[DFT-r2SCAN] Sc2PSe in No. 59: distance from P to its farthest first-shell neighbor = 2.684 Å
[DFT-r2SCAN] Ga3BN3P in No. 8, at 6 GPa: distance from P to its farthest first-shell neighbor = 1.920 Å, volumetric strain = -3.552 %
[DFT-r2SCAN] InGa2AlP2N2 in P2, -1% uniaxial strain along [010]: distance from P to its farthest first-shell neighbor = 2.428 Å, mean transverse strain ε_trans = 0.336 %
[r2SCAN+rVV10] C12H28NiP2Se4 in No. 14, at 3 GPa: distance from P to its farthest first-shell neighbor = 1.824 Å, volumetric strain = -14.83 %
[DFT-r2SCAN] CrV3P4 in Pm, +2% biaxial strain in the (001) plane: distance from P to its farthest first-shell neighbor = 2.910 Å, strain along the (001) plane normal = -1.324 %
[DFT-r2SCAN] Ni8As2P in C2/m, +0.8% biaxial strain in the (001) plane: distance from P to its farthest first-shell neighbor = 2.281 Å, strain along the (001) plane normal = -0.992 %
[DFT-HSE06] AlGa4NP4 in No. 1: distance from P to its farthest first-shell neighbor = 2.376 Å
[DFT-r2SCAN] ordered LaCuAs0.75P0.25 in No. 44, at 1.5 GPa: distance from P to its farthest first-shell neighbor = 2.326 Å, volumetric strain = -1.558 %
[DFT-r2SCAN] TaTi3P4 in C2, at 12 GPa: distance from P to its farthest first-shell neighbor = 2.500 Å, volumetric strain = -6.430 %
[r2SCAN+D3(BJ)] BaP2O4H4 in Ccce, +0.5% uniaxial strain along [001]: distance from P to its farthest first-shell neighbor = 1.512 Å
[DFT-r2SCAN] ordered Ta0.25Nb0.75As0.5P0.5 in No. 5, +1.5% biaxial strain in the (001) plane: distance from P to its farthest first-shell neighbor = 2.610 Å, strain along the (001) plane normal = -0.627 %
[DFT-PBEsol] RbTiPO5 in No. 33, at 5 GPa: distance from P to its farthest first-shell neighbor = 1.550 Å, volumetric strain = -5.149 %